DFT results

Formula & Symmetry & Case & Method & Remark & Computed E_g [eV] & expt. \\
\hline
ZrPd2Al & Fm-3m & fixed ZrPd2In cell & HSE12 & - & 0.00 & unstrained ZrPd2Al (Heusler, Fm-3m): band gap 0 eV (a metal, no gap) \\
LaYGa2 & P4/mmm & - & PBEsol & - & 0.00 & - \\
PdAuSb2 & P-3m1 & - & AM05 & - & 0.00 & - \\
In2ZnGeN4 & Pm & - & SCAN+rVV10 & doubtful: the gap is so narrow that the bands may be crossed or inverted & 0.06 & - \\